{"compound": "ThSi2-type YSi2", "space_group": "I41/amd", "system": "+3% uniaxial strain along [100], other dimensions held", "method": "HISS", "DOS within ~0.2 eV of EF [states/eV per atom]": 0.290, "strain energy per atom [meV atom⁻¹]": 5.994, "σ (uniaxial, tension positive) [GPa]": 3.501}
{"compound": "ordered PtSe1.5Te0.5", "space_group": "P3m1", "system": "-2% uniaxial deformation along [1-100]", "method": "HSE06+D3(BJ)", "DOS within ~0.2 eV of EF [states/eV per atom]": 0.212, "strain energy per atom [meV atom⁻¹]": 3.790, "σ (uniaxial, tension positive) [GPa]": -2.968}
{"compound": "copper monoxide", "space_group": "R3m", "method": "HSE", "DOS within ~0.2 eV of EF [states/eV per atom]": 0.748}
{"compound": "ZnSnSe", "space_group": "P3m1", "method": "HSE", "DOS within ~0.2 eV of EF [states/eV per atom]": 0.307, "mean magnitude of the group velocity on the Fermi surface [10⁵ m/s]": 8.980, "polycrystalline shear modulus in the Voigt-Reuss-Hill approximation [GPa]": 22.86, "VRH-averaged elastic modulus E [GPa]": 59.69, "elastic stiffness constant C11 [GPa]": 82.32, "elastic stiffness constant C12 [GPa]": 24.73}
{"compound": "CuRh3", "space_group": "P4/mmm", "system": "keeping the IrRh3 lattice", "method": "HSE", "DOS within ~0.2 eV of EF [states/eV per atom]": 0.736, "mean magnitude of the group velocity on the Fermi surface [10⁵ m/s]": 4.976}
{"compound": "Mg6Ag2Pd", "space_group": "P-3m1", "system": "keeping the Mg6Rh2Pd lattice", "method": "r²SCAN", "DOS within ~0.2 eV of EF [states/eV per atom]": 0.267}
{"compound": "SrAu2AgGe", "space_group": "Imm2", "method": "r²SCAN", "DOS within ~0.2 eV of EF [states/eV per atom]": 0.418, "unscreened plasma energy averaged over polarisation directions [eV]": 4.954, "orientationally averaged ρλ figure of merit [10⁻¹⁶ Ω m²]": 15.45}
{"compound": "SnSi2", "space_group": "Imma", "system": "(001) biaxial strain, ε = -0.75%", "method": "optB88-vdW", "DOS within ~0.2 eV of EF [states/eV per atom]": 0.119}
{"compound": "Y2ZnGa", "space_group": "P4/mmm", "method": "AM05", "DOS within ~0.2 eV of EF [states/eV per atom]": 0.689, "mean magnitude of the group velocity on the Fermi surface [10⁵ m/s]": 3.401}
{"compound": "V5Ru", "space_group": "Cmmm", "system": "(100) biaxial strain, ε∥ = +1.5%, ε⊥ = 0", "method": "r²SCAN", "DOS within ~0.2 eV of EF [states/eV per atom]": 1.029, "strain energy per atom [meV atom⁻¹]": 8.822, "average in-plane stress (tensile positive) [GPa]": 6.753}
{"compound": "W3TiC4", "space_group": "P-6m2", "method": "mBEEF", "DOS within ~0.2 eV of EF [states/eV per atom]": 0.319, "spin polarization ratio near the Fermi energy [%]": 34.05, "maximum local spin moment [Bohr magnetons]": 0.468}
{"compound": "Mg2YZn3", "space_group": "P4/mmm", "method": "DFT-LDA", "remark": "doubtful", "DOS within ~0.2 eV of EF [states/eV per atom]": 0.468}
{"compound": "Rh2CuAl", "space_group": "P4/mmm", "method": "DFT-LDA", "DOS within ~0.2 eV of EF [states/eV per atom]": 1.006, "mean magnitude of the group velocity on the Fermi surface [10⁵ m/s]": 2.828}
{"compound": "IrGe2", "space_group": "P6/mmm", "method": "LAK", "DOS within ~0.2 eV of EF [states/eV per atom]": 0.834, "energy difference ΔE with respect to the Fm-3m phase [meV atom⁻¹]": 976.8}
{"compound": "Pd2Cu2InSn", "space_group": "I4mm", "system": "-0.8% biaxial strain in the (110) plane", "method": "GGA-PBEsol", "DOS within ~0.2 eV of EF [states/eV per atom]": 0.394, "strain energy per atom [meV atom⁻¹]": 1.547, "average in-plane stress (tensile positive) [GPa]": -1.803}
{"compound": "Sc2AgGa3", "space_group": "Pmm2", "system": "under an applied pressure of 4 GPa", "method": "vdW-DF3-opt1", "DOS within ~0.2 eV of EF [states/eV per atom]": 0.559}
{"compound": "HfNbMo3", "space_group": "R3m", "system": "keeping the TaNbMo3 lattice", "method": "OFR2", "DOS within ~0.2 eV of EF [states/eV per atom]": 0.682}
{"compound": "Ta3CuAl2", "space_group": "Pm", "method": "DFT-LDA", "DOS within ~0.2 eV of EF [states/eV per atom]": 0.572}
{"compound": "Y4Ga2Al", "space_group": "R-3m", "method": "GGA-PBEsol", "DOS within ~0.2 eV of EF [states/eV per atom]": 0.880, "polycrystalline shear modulus in the Voigt-Reuss-Hill approximation [GPa]": 20.61, "VRH-averaged elastic modulus E [GPa]": 55.32, "elastic stiffness constant C11 [GPa]": 92.77, "elastic stiffness constant C12 [GPa]": 55.29, "elastic stiffness constant C13 [GPa]": 30.50}
{"compound": "ScNbP2", "space_group": "R3m", "method": "r²SCAN", "DOS within ~0.2 eV of EF [states/eV per atom]": 0.073}
{"compound": "NbWTe4", "space_group": "Cm", "method": "BEEF-vdW", "DOS within ~0.2 eV of EF [states/eV per atom]": 0.457}
{"compound": "CoPtSi2", "space_group": "Pmc21", "method": "AM05", "DOS within ~0.2 eV of EF [states/eV per atom]": 0.232}
{"compound": "SrPb2SnO", "space_group": "P4/mmm", "method": "vdW-DF-cx", "remark": "doubtful", "DOS within ~0.2 eV of EF [states/eV per atom]": 0.204}
{"compound": "Au2AgZn", "space_group": "P4/mmm", "system": "at 12 GPa", "method": "AM05", "remark": "doubtful: the cells may differ in a second way, such as a distortion that only some of them made, so their differences needn't come from the stated change", "DOS within ~0.2 eV of EF [states/eV per atom]": 0.277, "mean magnitude of the group velocity on the Fermi surface [10⁵ m/s]": 10.02}
{"compound": "Ag6InSn", "space_group": "Fm-3m", "method": "WC", "DOS within ~0.2 eV of EF [states/eV per atom]": 0.308}
{"compound": "AgNi2Ga", "space_group": "P4/mmm", "method": "GGA-PBEsol", "DOS within ~0.2 eV of EF [states/eV per atom]": 0.334, "polycrystalline shear modulus in the Voigt-Reuss-Hill approximation [GPa]": 71.34, "VRH-averaged elastic modulus E [GPa]": 188.1, "elastic stiffness constant C11 [GPa]": 249.4, "elastic stiffness constant C12 [GPa]": 113.6, "elastic stiffness constant C13 [GPa]": 152.3}
{"compound": "ZrAgCu4", "space_group": "F-43m", "method": "DFT-LDA", "DOS within ~0.2 eV of EF [states/eV per atom]": 0.556}
{"compound": "Y2PtN2", "space_group": "I4/mmm", "method": "WC", "DOS within ~0.2 eV of EF [states/eV per atom]": 0.140}
{"compound": "Ni2AuPb", "space_group": "P4/mmm", "method": "OFR2", "DOS within ~0.2 eV of EF [states/eV per atom]": 0.518, "mean magnitude of the group velocity on the Fermi surface [10⁵ m/s]": 4.189}
{"compound": "MgPbHgSnTe4", "space_group": "P2/m", "method": "SG4", "DOS within ~0.2 eV of EF [states/eV per atom]": 0.244}
{"compound": "ZrGeSb", "space_group": "P4/nmm", "system": "-1% uniaxial deformation along [001]", "method": "r2SCAN+SOC", "DOS within ~0.2 eV of EF [states/eV per atom]": 0.329, "strain energy per atom [meV atom⁻¹]": 1.285, "σ (uniaxial, tension positive) [GPa]": -1.944}
{"compound": "YNiAuZn", "space_group": "R3m", "system": "keeping the YNiCuZn lattice", "method": "vdW-DF-C09", "DOS within ~0.2 eV of EF [states/eV per atom]": 0.519, "mean magnitude of the group velocity on the Fermi surface [10⁵ m/s]": 5.447}